Formula, Space group, System, Functional, Remark, Result
Cd5Hg7S12, Pm, -, Stillinger-Weber (force field), -, V/N 25.0 A^3/atom
La6In2NF, Fm-3m, -, r2SCAN+SOC, -, mean density of states in a window of roughly ±0.4 eV centred on E_F 0.692 states/eV per atom
NiCu5Al6(010) surface, Cmmm, t_film = 12.3 Å, EAM (force field), -, E_surf 1.20 J/m²
ordered ZnSe0.6Te0.4(11-20) surface, R3m, t_film = 6.2 Å, HSE06 hybrid DFT, -, E_surf 0.31 J/m²
Hf2Zr3TiFeSe2, Cm, -, DFT (PBEsol), -, V/N 18.0 A^3/atom
MnPd12Au3, P4/mmm, "V_Pd⁰ center (site 2 of 5), cell size N_atoms = 32", DFT (PBEsol), doubtful, M_tot per cell 9.841 μ_B
FrCrSe2(11-20) surface, R-3m, t_film = 7.7 Å, HISS, -, largest single-site spin moment (m_max) 3.358 μ_B
BaPbSn2O6, P4/mmm, -, SCAN, -, calculated electronic band gap 1.72 eV